Computed values

Y6RuSb2 (space group P-62m)
functional: PBEsol
heat of formation: -0.71 eV/atom

clausthalite (lead selenide), Pd_Pb, substitution level 1/16
functional: r2SCAN
remark: doubtful: the moment doesn't fit the electron count, so bands are partly filled on this k-mesh
total magnetization of the cell: 1.25 μ_B
highest spin magnetic moment among all atomic sites: 0.695 μ_B

Pd3AuSb8 (space group R-3), (0001)-oriented surface, film thickness 7.5 Å
functional: optB88-vdW
workfunction: 4.79 eV

Y4Pd2Ag (space group R-3m), (10-11)-oriented surface, film thickness 12.6 Å
functional: BLYP
remark: doubtful: it includes the strain energy of another functional's geometry
surface energy σ: 0.89 J m⁻²

YPtAu2 (space group I-4m2), neutral Pt-on-Y antisite, 36-atom cell
functional: r2SCAN-L
electronic density of states near the Fermi level (within about 0.4 eV): 0.380 states/eV per atom

Ti3AgS6 (space group R-3), (11-20)-oriented surface, film thickness 11.7 Å
functional: PBEsol
surface energy σ: 0.56 J m⁻²

MnOF2 (space group P2_1/c), (010)-oriented surface, film thickness 7.4 Å
functional: PBEsol
magnetic moment per atom: 1.00 μ_B/atom

Cd3Zn13Au2Se12Te6 (space group P1), near configuration
functional: r2SCAN
remark: doubtful: the reference from which the result counts may be unsound
E_int of the pair (< 0 for attraction): -0.858 eV

Ba2MnB2O6 (space group C2/m), (100)-oriented surface, film thickness 12.5 Å
functional: HSE06
remark: not the ground state
highest spin magnetic moment among all atomic sites: 4.463 μ_B

Pd4Ni2Ge2Si (space group Amm2), (010)-oriented surface, film thickness 10.9 Å
functional: HISS
workfunction: 4.63 eV

BaRhF6 (barium hexafluororhodate(IV)) (space group R-3m), Cl_F, substitution level 1/18
functional: PBEsol
electronic density of states near the Fermi level (within about 0.4 eV): 0.637 states/eV per atom
spin polarisation in the vicinity of the Fermi level: -51.58 %
total magnetization of the cell: 3 μ_B
highest spin magnetic moment among all atomic sites: 0.580 μ_B

Sr3Ag2Ga7 (space group C2/m), neutral Ga vacancy (7-fold site), 36-atom cell
functional: PBEsol
electronic density of states near the Fermi level (within about 0.4 eV): 0.406 states/eV per atom

CePt2RhB (space group P4/mmm)
functional: PBEsol+SOC
remark: doubtful: the average over energy may be far from the value at the Fermi level itself, and can even change the other way
electronic density of states near the Fermi level (within about 0.4 eV): 1.892 states/eV per atom

Pt2Cu3Al2 (space group R3m)
functional: LDA
electronic density of states near the Fermi level (within about 0.2 eV): 0.429 states/eV per atom

LaRhPF (space group P4/nmm)
functional: SG4
remark: doubtful: it includes the strain energy of another functional's geometry
heat of formation: -2.18 eV/atom

Rh2NiGa3 (space group P4/mmm), neutral V_Ni, 24-atom simulation cell, with respect to the elemental phases
functional: r2SCAN
formation enthalpy: 0.32 eV